Compound  Space group  System  Theory  Remark  Formation energy [eV per atom]  experiment
In2GaAlN4  I-4  -  PET-OMat-S (machine-learned potential)  -  -0.45  -
monoclinic HfO2  P21/c  -  LDA  -  -3.90  formation enthalpy = -1113 kJ/mol (monoclinic, 298 K)
GaAgOS  P3m1, #156  -  PBEsol  -  -0.55  -
LuYSi$_{2}$O$_{7}$  C2, #5  -  LDA  doubtful: it includes the strain energy of another functional's geometry  -3.66  -
intermetallic EuNaInHg  P4/nmm, #129  -  PET-OMat-S (machine-learned potential)  -  -0.35  -
Sr$_{2}$ZrHfO$_{6}$ (strontium zirconium hafnium oxide)  Amm2, #38  initial symmetry: Cm (No. 8)  r²SCAN  doubtful: it includes the strain energy of another functional's geometry  -3.65  -
Ba$_{8}$P$_{4}$OH$_{2}$  I4/mmm, #139  -  BLYP  doubtful: it includes the strain energy of another functional's geometry  -1.08  -
Pb$_{5}$Se$_{4}$Te  I$\bar{4}$m2, #119  -  PBEsol  -  -0.24  -
Pb$_{3}$ZrTi$_{2}$O$_{9}$ (lead zirconium titanium oxide)  Cmmm, #65  -  PBE  doubtful: it includes the strain energy of another functional's geometry  -2.39  -
Co22CdB6  Fm-3m  -  PBE  -  -0.10  -
NdMo$_{6}$Te$_{8}$ (neodymium molybdenum telluride)  R$\bar{3}$, #148  -  PET-OMat-S (machine-learned potential)  -  -0.40  -
Cr$_{2}$Sr$_{3}$O$_{5}$F$_{2}$  I4/mmm, #139  -  PBE+U  -  -3.06  -